According to r2SCAN+rVV10, zinc tin arsenide (R3m) has a F_vib including zero-point energy at 200 K of 1 meV/atom.